| formula | method | n<sub>∞</sub> | high-frequency dielectric constant ε<sub>∞</sub> | refractive index n (λ = 589 nm) | Δn(λ → ∞) | 589 nm birefringence | ν<sub>d</sub> |
|---|---|---|---|---|---|---|---|
| warwickite BGaMgO<sub>4</sub> | r²SCAN shifted to the HSE06 gap | 1.73 | 3.00 | 1.75 | 0.043 | 0.045 | 65 |